Formula & Space group & Method & Result \\
\hline
V4W3Mo & Pmmm & DFT (r2SCAN) & mean Bader atomic volume of vanadium 10.3 Å3; mean Bader atomic volume of tungsten 18.8 Å3; mean Bader atomic volume of molybdenum 17.4 Å3 \\
Ca$_{2}$PdCu$_{4}$As$_{3}$ & No. 115 & DFT (r2SCAN) & mean Bader atomic volume of calcium 13.5 Å3; mean Bader atomic volume of palladium 19.8 Å3; mean Bader atomic volume of copper 14.2 Å3; mean Bader atomic volume of arsenic 22.8 Å3 \\
cupric tetrafluoroborate (Cu(BF$_{4}$)$_{2}$) & No. 12 & r2SCAN+U+rVV10 & mean Bader atomic volume of copper 9.6 Å3; mean Bader atomic volume of boron 1.0 Å3; mean Bader atomic volume of fluorine 13.7 Å3 \\
Ca$_{4}$ZrTa$_{3}$N$_{8}$ & No. 166 & DFT (r2SCAN) & mean Bader atomic volume of calcium 11.3 Å3; mean Bader atomic volume of zirconium 10.8 Å3; mean Bader atomic volume of tantalum 10.9 Å3; mean Bader atomic volume of nitrogen 13.5 Å3 \\
tricobalt diphosphide (Co$_{3}$P$_{2}$) & No. 115 & DFT (r2SCAN) & mean Bader atomic volume of cobalt 10.0 Å3; mean Bader atomic volume of phosphorus 13.2 Å3 \\
TlAg$_{2}$GaS$_{4}$ & No. 82 & DFT (r2SCAN) & mean Bader atomic volume of thallium 23.9 Å3; mean Bader atomic volume of silver 22.5 Å3; mean Bader atomic volume of gallium 12.8 Å3; mean Bader atomic volume of sulfur 26.8 Å3 \\
NaCrTi$_{2}$O$_{6}$ & No. 15 & r2SCAN+U & mean Bader atomic volume of sodium 8.9 Å3; mean Bader atomic volume of chromium 7.9 Å3; mean Bader atomic volume of titanium 7.7 Å3; mean Bader atomic volume of oxygen 15.2 Å3 \\
AuAs2Te & P2/m & DFT (r2SCAN) & mean Bader atomic volume of gold 22.2 Å3; mean Bader atomic volume of arsenic 20.8 Å3; mean Bader atomic volume of tellurium 26.7 Å3 \\
CaCdInCl$_{5}$ & No. 15 & r2SCAN+rVV10 & mean Bader atomic volume of calcium 13.1 Å3; mean Bader atomic volume of cadmium 19.9 Å3; mean Bader atomic volume of indium 32.0 Å3; mean Bader atomic volume of chlorine 34.0 Å3 \\
Au₃K₂RbSb₂ & R3̄m, no. 166 & r2SCAN+rVV10 & mean Bader atomic volume of rubidium 30.2 Å3; mean Bader atomic volume of potassium 21.2 Å3; mean Bader atomic volume of gold 29.1 Å3; mean Bader atomic volume of antimony 40.5 Å3 \\
KGdS$_{2}$ & No. 166 & r2SCAN+rVV10 & mean Bader atomic volume of potassium 20.7 Å3; mean Bader atomic volume of gadolinium 16.8 Å3; mean Bader atomic volume of sulfur 33.3 Å3 \\
Cu$_{2}$Au$_{2}$Sb & No. 127 & DFT (r2SCAN) & mean Bader atomic volume of copper 11.4 Å3; mean Bader atomic volume of gold 20.0 Å3; mean Bader atomic volume of antimony 21.0 Å3 \\